Calculated properties

Calculations on gaseous SiMe3(Me-amd) (name: (N,N'-dimethylacetamidinato)trimethylsilane) with ωB97X-D3(BJ) yield a θ_min(C–Si–N) of 84 °, a maximum C-Si-N angle of 160 ° and a θ(N–Si–N) of 54 °.